Simulation summary

Calculations on the etch step *In + *AsH2 + HF(g) → *In-F + AsH3(g) (HF turning AsH2 into AsH3; once the site has reacted with 2 HF) on clean (110) facet of InAs (1.57 nm² supercell) with r2SCAN+rVV10 (remark: the saddle covers only a later part of the step; charges from the smooth valence density) yield a Bader charge of the reacting As atom at the transition state of 0.35 e, a Bader charge of the reacting F atom at the transition state of -0.74 e and a Bader charge of the reacting H atom at the transition state of 0.30 e.

With HSE06 on r2SCAN geometries, we obtain for an O atom (bonded to 3 Ga at 1.81 to 2.10 Å) in a-GaZnO (Ga:Zn = 5:1) (pristine, quenched model 3) (remark: such values missed their lab check; a learned potential made the glass) a C_Q (e²qQ/h) of ¹⁷O of 5.28 MHz.